DFT results

| Compound | Symmetry | expt. | Method | Result |
|---|---|---|---|---|
| AlCu$_2$Mg | P3m1, trigonal | - | r2SCAN meta-GGA | width of the energy window where the principal components of Re ε differ in sign 0.00 eV; C* value in CIELAB colour space 1; CIELAB L* 86; a* (+ red, − green) -1; CIELAB b* -1; lowest of the three principal plasma energies 5.02 eV |
| Sc$_2$O$_3$HF | Pm, monoclinic | - | r²SCAN, static, by perturbation theory | static powder d$_{eff}$ 4.75 pm/V; maximum co-polarised NLO coefficient d in the static limit 6.88 pm/V |
| LaLiF$_4$ | I4$_1$/a, tetragonal | - | r2SCAN meta-GGA | incompressibility 74 GPa |
| kappa-Na$_2$Si$_2$O$_5$ | - | Na2Si2O5 (phase not stated): density = 2.496 g/cm³ | r2SCAN meta-GGA | mass per unit volume 2.60 g/cm3; energy above the convex hull of competing phases -9 meV atom⁻¹; cohesive energy E$_c$ 5.58 eV per atom |